Calculated properties

[MACE-MPA-0 (machine-learned potential)] alpha-beryllium monoxide, neutral V_{Be} defect, supercell of 36 atoms, under beryllium-rich conditions: defect formation energy = 8.0 eV
[GGA-PBEsol] schiavinatoite (BNbO4), (110) face, 4.4 Å slab: ionization potential = 7.9 eV
[mBJ] triclinic Si3GeAs4O2 (space group P1): mean electron mass = 0.38 electron masses
[r²SCAN] Janus PtSSe (space group P3m1), 2D slab, 3L (remark: doubtful: so small a gap may close between the k-points): theoretical band gap = 0.1 eV
[vdW-DF-cx] monoclinic Ta2SeS4 (space group C2/m): volume = 20 Å³ per atom
[HSE] monoclinic ordered Ga0.25Al0.75N (space group Cm), neutral V_{N} defect (site 6 of 8), supercell of 32 atoms (remark: doubtful): net spin moment of the cell = 0.500 μB, largest spin moment on one atom = 0.046 μB
[GGA-PBEsol] rhombohedral Al4GaPSb4 (space group R3m), (11-20) face, 8.5 Å slab: ionization potential = 4.9 eV
[LAK] Mg2CdPCl3 (space group P4/mmm): theoretical band gap = 0.9 eV
[r2SCAN+D3(BJ)] monoclinic GeSi2N4 (space group P21/m), (010) face, 7.4 Å slab: electron affinity = 4.8 eV
[GGA-PBE] rhombohedral Al2Ga3As2Sb3 (space group R3m), Ge_{Ga} defect (site 3 of 3), 11.1% Ge substitution: lattice constant a = 4.283 Å, lattice constant c = 52.11 Å, mean distance from the doped site to its 4 nearest neighbours = 2.704 Å, change in volume per atom = 0.922 %
[GGA-PBE] Ag (metallic silver), (111) face, 12.0 Å slab: work function = 4.5 eV [measured: work function = 4.42 eV (single crystal, (111) face)]
[GGA-PBE] monoclinic ordered Ta0.875Nb0.125C (space group C2/m), neutral V_{C} defect (site 1 of 4), 32-atom host supercell, chemical potentials taken from the elemental phases: defect formation energy = 0.4 eV
[r2SCAN+D3(BJ)] CsPbBrCl2 (space group P4/mmm): energy of formation = -1.7 eV per atom
[PET-OMat-S+D3(BJ) (machine-learned potential)] HfZrSn2Se8 (space group C2): energy of formation = -0.6 eV per atom
[PBE+D3(BJ)] anti-PbCl2-type dicesium selenide, neutral Se_{i} defect, supercell of 24 atoms, under cesium-rich conditions (remark: doubtful: it includes the strain energy of another functional's geometry): defect formation energy = 3.3 eV
[GGA-PBE] NiCuAl2 (space group P4/mmm), (110) surface, 4.1 Å film: surface energy = 1.3 J/m²